- Ag2SiS3 (Cc), at 8 GPa: PBEsol mean atomic volume 17 Å³/atom
- AlInSb$_2$ (P$\bar{4}$m2), (001) biaxial strain, ε = +1%: PET-OMAD-S (machine-learned potential) mean atomic volume 32 Å³/atom